Q: What does DFT-PBEsol give for CoIr3Sb4Se4 (R3) (on the lattice of CoIr3Sb4Te4)?
A: The minimum optical phonon frequency ω<sub>min</sub> at the Γ point (imaginary modes negative) is 88.52 1/cm.

Task: estimate the DFT-HSE06 result for NiAgCu<sub>3</sub> (Imm2).
Answer: calculated E<sub>gap</sub> 0.00 eV

Task: estimate the DFT-HSE06 result for BaGaGe (P-6m2).
Answer: calculated E<sub>gap</sub> 0.00 eV

Task: estimate the DFT-PBEsol result for MnCN2 (P-6m2).
Answer: net magnetization 0.00 Bohr magnetons per atom